crystal  symmetry  system  theory  remark  result
ordered In0.875Al0.125N  No. 156  neutral N vacancy (V_N) (site 1 of 8), 48-atom host supercell  r²SCAN  doubtful: the moment doesn't fit the electron count, so bands are partly filled on this k-mesh  M_tot per cell 0.751 μ_B; maximum spin magnetic moment on a single atom 0.068 μ_B
BaV2O6  No. 21  P substitutional on O (P_O) (site 1 of 5), 1-in-18 replacement  PBEsol+SOC  -  M_tot per cell 0.999 μ_B; maximum spin magnetic moment on a single atom 0.344 μ_B; max. abs. orbital moment on a single atom 0.001 μ_B